Simulation summary

molybdenum disulfide, two-dimensional (2D) nanosheet, in-plane strain: +1.2%, biaxial by non-SCC DFTB+LJ (tight binding) → electron band mass 0.57 mₑ